First-principles data

PET-OMat-S (machine-learned potential) predicts that the Ni-Sn-Pb compound NiSn$_2$Pb$_2$ [Immm, No. 71] (remark: doubtful: the cell and its end members may not have kept one structure) has an energy of mixing from NiSn4 and NiPb4 in the I4/mmm structure of -10.13 meV/atom.